First-principles data

Calculations on a surface Zr atom (bonded to 6 O, and to Cl of the adsorbate; 1.1 Å below the adsorbate-free surface's top heavy atom) beside the adsorbed product of the step O-H* + AlMe2Cl → O-AlMeCl* + CH4 on OH-terminated m-ZrO₂(001) (7.5 bridging OH nm⁻²) (adsorbate coverage of 0.93 per nm²) with r2SCAN+rVV10 (remark: the product may have lower forms) yield a shortest Zr–O bond of 2.00 Å, a longest Zr–O bond length of 2.34 Å and a r(Zr_surf–Cl_ads) of 2.71 Å.